Calculations on a Sr_Mg center in magnesium monoxide [Fm3̄m, no. 225] with r2SCAN yield a nearest-neighbour Sr–O distance, charge state +1 of 2.23 Å and an off-center displacement of Sr (charge state +1) of 0.00 Å. Calculations on Sr on Sn's site in rutile SnO2 [P42/mnm] with HSE06 yield a nearest-neighbour Sr–O distance, charge state -2 of 2.28 Å and an off-center displacement of Sr (charge state -2) of 0.01 Å.